[GW (G0W0@r²SCAN)] ordered KLaS0.5Se1.5 [P3m1, #156]: theoretical band gap = 3.57 eV
[AM05] magnesium orthogermanate [I-42m, #121]: theoretical band gap = 3.31 eV; vs experimental value: Mg2GeO4 (spinel, Fd-3m): optical gap 5.1 eV (film, spectroscopic ellipsometry)